r2SCAN predicts that the tetragonal polymorph of ZrO2 (P42/nmc) with 6.25% of its cation sites taken by Ga and 6.25% by V (stress-free, one quasi-random Zr28Ga2V2O64 cell) (remark: the same calculation in r2SCAN+rVV10 missed its lab check; the tetragonal cell is distorted, and is tetragonal only on average) has a mean static permittivity (at fixed strain) of 34.1, a lowest principal static permittivity (at fixed strain) of 20.1, a middle principal static permittivity (at fixed strain) of 38.4 and a highest principal static permittivity (at fixed strain) of 43.9.